Computed values

## α-cristobalite SiO<sub>2</sub>(101) surface with 4.9 single silanol groups per nm², Si atom (in C4H12NO3Si; bonded to H, O and N, and to O of the surface) of the adsorbed product of the step O-SiH2(NHtBu)* + O3 → O-SiH(NHtBu)(OOOH)* (earlier: SiH2(NHtBu)2 binds at O-H and loses NHtBu as tBuNH2), adsorbed at a surface density of 0.61 × 10¹⁴ per cm²
r2SCAN ΔSCF on r2SCAN+rVV10 geometries results
remark: its lab check passed, but had no case like this; the product may have lower forms
Si 2p3/2 core ionization energy (relative to the vacuum level of the surface with no adsorbate, calibrated using one experimental peak): 107.85 eV
Si 2p3/2 binding energy shift relative to the substrate peak: -0.79 eV
initial-state term of ΔE<sub>B</sub>(Si 2p3/2) relative to the substrate line: -0.61 eV
final-state contribution to the Si 2p3/2 core-level shift relative to the substrate peak: -0.18 eV

## buckled-dimer Si<sub>0.5</sub>Ge<sub>0.5</sub>(100)p(2×2) surface without adsorbates, surface Si atom (bonded to Si and 2 Ge, and to N of the adsorbate; 0.4 Å below the adsorbate-free surface's top heavy atom) beside reacted trisilylamine (split into SiH3 (on Ge) and H6NSi2 (on Si)), adsorbed at a surface density of 0.82 × 10¹⁴ per cm²
PBEsol ΔSCF on r2SCAN+rVV10 geometries results
remark: its lab check passed, but had no case like this; one random arrangement of the alloy; other products may be lower
Si 2p3/2 core ionization energy (relative to the vacuum level of the surface with no adsorbate, calibrated using one experimental peak): 104.83 eV
Si 2p3/2 binding energy shift relative to the substrate peak: 0.54 eV